DFT results

GGA-PBEsol predicts that a N-for-C substitution (N_C) in Ge7C [P-43m, cubic] (1 in 4) has a lattice constant a of 5.422 Å, a mean distance from the doped site to its 4 nearest neighbours of 2.129 Å and a change in volume per atom of 0.397 %.